{"compound": "film of monoclinic ZrTe3 (001) on cubic Ba2MgWO6 (110)", "method": "r2SCAN+rVV10", "shortest interatomic distance across the interface [Å]": 3.42, "interface dipole (ID) [eV]": 0.0765}
{"compound": "film of cubic YB6 (110) on orthorhombic Si2CN4 (100)", "method": "r2SCAN+rVV10", "remark": "this method failed a lab check: work of separation", "ideal work of separation [J m⁻²]": 1.62}
{"compound": "Fm-3m Ir(100) on Fm-3m CaS(100)", "method": "r2SCAN+rVV10 with HSE06 band edges", "remark": "this method failed a lab check: a barrier's change between two metals on one substrate", "n-type Schottky barrier height [eV]": 0.933, "p-type Schottky barrier height [eV]": 2.46}
{"compound": "FeB-type zirconium monogermanide", "method": "DFT (r2SCAN)", "magnetic moment [μ_B/atom]": 0.00}
{"compound": "fcc Cu (111) contact to rhombohedral RhF3 (0001), fit 3", "method": "r2SCAN+rVV10 with HSE06 band edges", "remark": "this method failed a lab check: a barrier's change between two metals on one substrate", "n-type Schottky barrier height [eV]": 1.59, "p-type Schottky barrier height [eV]": 1.61}
{"compound": "Ti6AlSn", "space_group": "P-6m2, hexagonal", "method": "DFT (r2SCAN)", "shear modulus [GPa]": 39, "modulus of elasticity [GPa]": 106}
{"compound": "interface of In0.25Ga0.75As0.25P0.75 with In0.1875Al0.8125As0.125P0.875 (substrate: GaP(001))", "method": "HSE06 + spin-orbit coupling", "CBO (second layer relative to the first layer) [eV]": -0.445, "VBO (first layer relative to the second layer) [eV]": 0.581, "calculated band gap of the first layer [eV]": 1.81, "calculated band gap of the second layer [eV]": 1.94}
{"compound": "film of Ir (111) on corundum-type Al2O3 (0001)", "method": "r2SCAN+rVV10", "remark": "this method failed a lab check: a work of adhesion's change between two substrates", "ideal work of separation [J m⁻²]": 1.11, "work of adhesion (capped at twice the metal surface energy) [J m⁻²]": 1.11, "equilibrium contact angle [deg]": 128}
{"compound": "La3Ni6Zn5", "space_group": "Immm, orthorhombic", "method": "DFT (r2SCAN)", "magnetic moment [μ_B/atom]": 0.00}
{"compound": "film of cubic Sr3SnO (111) on hexagonal Tb (0001)", "method": "r2SCAN+rVV10", "ideal work of separation [J m⁻²]": 2.06, "shortest interatomic distance across the interface [Å]": 2.43, "contact potential difference V_CPD [eV]": 0.277}
{"compound": "VS2 contact to monolayer HfSe2", "method": "r2SCAN+rVV10", "unrelaxed work of separation W_sep [J m⁻²]": 0.274, "vertical separation dz at the interface [Å]": 3.32, "WF of the contact [eV]": 5.68, "E_vac(with sheet) − E_vac(without sheet) [eV]": -0.150}
{"compound": "AlTa on amorphous Al2O3", "method": "DFT (r2SCAN)", "remark": "a learned potential made the glass; this method failed a lab check: effective work function on HfO₂", "effective gate work function φm,eff [eV]": 3.77}
{"compound": "cubic Xe (100)/stannite Ag2ZnSnS4 (001) heterojunction", "method": "r2SCAN+rVV10 with HSE06 band edges", "VBO (film relative to the substrate) [eV]": -2.80, "CBO (film relative to the substrate) [eV]": 2.85}
{"compound": "film of hexagonal Ti2AlC (0001) on cubic CdS (110), fit 3", "method": "r2SCAN+rVV10", "shortest interatomic distance across the interface [Å]": 2.41, "interface dipole (ID) [eV]": 0.358}
{"compound": "film of cubic Rb2O (110) on trigonal SiO2 (01-11), fit 4", "method": "r2SCAN+rVV10", "shortest interatomic distance across the interface [Å]": 1.60}
{"compound": "2D heterostructure Mg(OH)2/MoSe2", "method": "HSE06 with r2SCAN's spin-orbit shift", "calculated band gap of the bottom layer [eV]": 1.79, "calculated band gap of the top layer [eV]": 4.69}
{"compound": "Fm-3m Ba2MgWO6(100) on Cmc21 SrBi2Ta2O9(100)", "method": "r2SCAN+rVV10 with HSE06 band edges", "VBO (film relative to the substrate) [eV]": -0.0556, "CBO (film relative to the substrate) [eV]": 0.498}
{"compound": "interface of PbHfO3 with CaHfO3 (substrate: CaHfO3(001))", "method": "a dielectric-dependent hybrid + spin-orbit coupling", "remark": "this method failed a lab check: barrier for electrons", "CBO (second layer relative to the first layer) [eV]": 2.56}
{"compound": "film of bcc Li (110) on B2 TbMg (110)", "method": "r2SCAN+rVV10", "ideal work of separation [J m⁻²]": 1.37, "shortest interatomic distance across the interface [Å]": 2.79, "contact potential difference V_CPD [eV]": -0.427}
{"compound": "film of hexagonal AuSn (10-10) on trigonal BaMg2P2 (10-11)", "method": "r2SCAN+rVV10", "shortest interatomic distance across the interface [Å]": 2.62, "interface dipole (ID) [eV]": 1.44}
{"compound": "film of cubic Fe4N (100) on cubic PdCu3 (100)", "method": "r2SCAN+rVV10", "ideal work of separation [J m⁻²]": 4.84, "shortest interatomic distance across the interface [Å]": 2.60, "contact potential difference V_CPD [eV]": -0.243}
{"compound": "film of cubic NaBr (100) on tetragonal BiOF (001)", "method": "r2SCAN+rVV10", "ideal work of separation [J m⁻²]": 0.345, "shortest interatomic distance across the interface [Å]": 2.31, "interface dipole (ID) [eV]": 0.288}
{"compound": "monoclinic CuAl (11-2) contact to cubic CaO (100)", "method": "r2SCAN+rVV10 with HSE06 band edges", "remark": "this method failed a lab check: a barrier's change between two metals on one substrate", "n-type Schottky barrier height [eV]": 2.02, "p-type Schottky barrier height [eV]": 3.29}
{"compound": "P63/mmc AuSn(10-10) on Pmc21 InGaN2(010) [wurtzite (10-10)]", "method": "r2SCAN+rVV10", "remark": "this method failed a lab check: work of separation", "ideal work of separation [J m⁻²]": 1.82}